Q: What does r2SCAN+rVV10 give for Ru single adatom on one-layer WS₂, 1.5% biaxial stretch?
A: The distance to the closest S atom at the energetically most favorable site is 2.27 Å, the Δz from the clean surface's topmost atom, at the most stable binding site is 1.20 Å, the Bader charge at the lowest-energy site is 0.38 e and the absolute Hirshfeld spin moment of the adatom at its most stable site is 1.42 μ_B.